Computed values

At the r2SCAN level, Ca2ZrIr4Ge3 (P-4m2) shows a reflectivity at 450 nm of 47 %, a reflectivity at 550 nm of 44 %, a reflectivity at 633 nm of 48 % and a reflectivity at 650 nm of 49 %. According to r2SCAN, Ag2Ca2Mg3 (No. 12) has a reflectivity at 450 nm of 73 %, a reflectivity at 550 nm of 77 %, a reflectivity at 633 nm of 76 % and a reflectivity at 650 nm of 77 %. At the r2SCAN level, NiSc3Zn2 (No. 123) shows a reflectivity at 450 nm of 42 %, a reflectivity at 550 nm of 42 %, a reflectivity at 633 nm of 41 % and a reflectivity at 650 nm of 40 %. According to r2SCAN, HfNTaZr2 (No. 123) has a reflectivity at 450 nm of 49 %, a reflectivity at 550 nm of 55 %, a reflectivity at 633 nm of 56 % and a reflectivity at 650 nm of 56 %. At the r2SCAN level, In9Sc2Sr (No. 123) shows a reflectivity at 450 nm of 64 %, a reflectivity at 550 nm of 71 %, a reflectivity at 633 nm of 74 % and a reflectivity at 650 nm of 74 %. According to r2SCAN, BaPtSn4 (No. 63) has a reflectivity at 450 nm of 60 %, a reflectivity at 550 nm of 62 %, a reflectivity at 633 nm of 66 % and a reflectivity at 650 nm of 66 %. According to r2SCAN, Cu4ScZn (No. 216) has a reflectivity at 450 nm of 56 %, a reflectivity at 550 nm of 64 %, a reflectivity at 633 nm of 66 % and a reflectivity at 650 nm of 68 %. At the r2SCAN+rVV10 level, GeNiTe4 (No. 10) shows a reflectivity at 450 nm of 47 %, a reflectivity at 550 nm of 50 %, a reflectivity at 633 nm of 57 % and a reflectivity at 650 nm of 58 %.